DFT results

| crystal | space group | system | functional | formation enthalpy [eV] |
|---|---|---|---|---|
| Sc5InN6 | P2/m | neutral Sc vacancy (site 2 of 3), 24-atom cell, from the pure elements | PBEsol | 9.75 |